Calculated properties

A neutral As-on-Al antisite (site 1 of 4) in Ga4Al4As3Sb5 (P1) (32-atom cell, from the pure elements) was studied in GGA-PBE (remark: doubtful), where its defect formation energy equals 1.3 eV.
monoclinic Mo2WTaS5Se3 (Pm) was studied in PBE+D3(BJ), where its energy of formation equals -0.9 eV/atom.
Within SevenNet-0 (machine-learned potential), Ga substituting for Sn (site 2 of 2) in Sn3GeO8 (Immm) (1 in 6) is found to have a substitution energy of 1.0 eV.
trigonal ordered Hf0.25Zr0.75Se2 (P-3m1) was studied in PBE+D3(BJ), where its density equals 6.163 g/cm³, its mean distance to the nearest neighbour equals 2.675 Å, its lattice constant a equals 7.469 Å, its lattice constant c equals 6.045 Å, its mean distance from Hf to its 6 nearest neighbours equals 2.667 Å and its mean distance from Zr to its 6 nearest neighbours equals 2.686 Å.
Within MACE-MPA-0 (machine-learned potential), a neutral vacancy on the gallium sublattice (site 2 of 2) in tetragonal ordered In0.25Ga0.75As (P-4m2) (32-atom cell, chemical potentials of the pure elements) is found to have a defect formation energy of 2.2 eV.
half-Heusler lithium zinc arsenide was studied in PET-OMAD-S (machine-learned potential), where its bulk modulus equals 58 GPa.
The (11-20) surface plane of rhombohedral ordered KCl0.5I0.5 (R-3m) (film 4.5 angstroms in thickness) was studied in WC, where its electron affinity equals 0.8 eV.
The (110) surface plane of orthorhombic Cd3SeS2 (Cmc2_1) (film 6.3 angstroms in thickness) was studied in r²SCAN, where its mean distance to the nearest neighbour equals 2.511 Å, its distance between the film's outermost nuclei equals 4.699 Å and its shortest distance between two atoms equals 2.466 Å.
The (100) surface plane of PbFCl-type SrFBr (film 10.4 angstroms in thickness) was studied in GGA-PBEsol, where its surface energy equals 0.5 J/m2.
monoclinic Li12Cl9IBr2 (C2/m) was studied in GGA-PBE, where its density equals 2.571 g/cm³, its mean distance to the nearest neighbour equals 2.578 Å, its lattice constant a equals 6.493 Å, its lattice constant b equals 11.25 Å, its lattice constant c equals 12.38 Å and its β of the conventional cell equals 100.1 °.
Within GGA-PBE, the (010) surface of Ge2BiSbTe5 (Cm) (12.1 Å film) is found to have an electron affinity of 4.1 eV.
Within GGA-PBE, a sheet of Janus PtSSe (P3m1) (2 layers) (remark: doubtful) is found to have an ionization energy of 5.8 eV.